Crystal  Space group  Case  Functional  Remark  Result
GeTe (germanium telluride)  P4/m, tetragonal  (110)-oriented surface, 13.8 Å film  AM05  -  surface energy 0.19 J/m2
delafossite CoO2Pd  R-3m, rhombohedral  point defect Lu_Pd, 1 in 7  optB88-vdW  -  density of states within about 0.4 eV of the Fermi level 0.256 states/eV per atom
TaCrGaC  P-3m1  (11-20) surface, 6.0 Å film  PBEsol  -  work function 3.99 eV
AgZn4  I4/m, tetragonal  (110)-oriented surface, 8.7 Å film  PBEsol  -  work function 4.24 eV
CsScS2  R3m  (11-20) surface, 5.7 Å film  r2SCAN  -  surface energy 0.52 J/m2
CHf2N  P4/nmm, tetragonal  (110)-oriented surface, 4.6 Å film  MACE-MPA-0 (machine-learned potential)  -  surface energy 1.74 J/m2
F6NaRb2Ru  Fm-3m, cubic  (110)-oriented surface, 6.0 Å film  HSE06  -  electron affinity 2.66 eV
AuPt3Sb8  R-3, rhombohedral  point defect Sn_Sb (next to 1 Au, 2 Pt and 1 Sb), 1 in 16  r²SCAN+SOC  -  density of states within about 0.4 eV of the Fermi level 0.238 states/eV per atom
CsAcS2  R3m  (11-20) surface, 4.4 Å film  HSE06  -  computed band gap 3.34 eV
HfPtRuSi2  I-4m2, tetragonal  point defect Pt_Ru^{0}, 45-atom cell, from the pure elements  r2SCAN  -  formation energy 0.22 eV
BGa3P4  Pmm2, orthorhombic  -  PET-OMAD-S (machine-learned potential)  -  elastic Debye temperature 475.1 K
Ti5VC3N3  Pm  neutral C vacancy (next to 5 Ti and 1 V), 24-atom cell  HSEsol  -  density of states within about 0.4 eV of the Fermi level 0.332 states/eV per atom
PtS4Ti  P-3m1, trigonal  point defect N_S (next to 3 Ti), 1 in 16  r²SCAN+D3(BJ)  -  lattice constant a 3.474 Å; lattice constant c 10.50 Å; mean distance from the doped site to its 3 nearest neighbours 1.943 Å; change in volume per atom -4.390 %
MgZn5S5Te  P3m1  neutral Zn vacancy (site 2 of 5), 48-atom cell  PBEsol  doubtful  net spin moment of the cell 0.222 μB; largest spin moment on one atom 0.086 μB
HfN5Nb4  I4/m, tetragonal  (100)-oriented surface, 10.5 Å film  EV93  -  work function 2.68 eV
AlFe3Sc2  P63/mmc, hexagonal  (10-10)-oriented surface, 8.6 Å film  PBEsol  -  mean distance to the nearest neighbour 2.478 Å; distance between the film's outermost nuclei 7.252 Å; shortest distance between two atoms 2.205 Å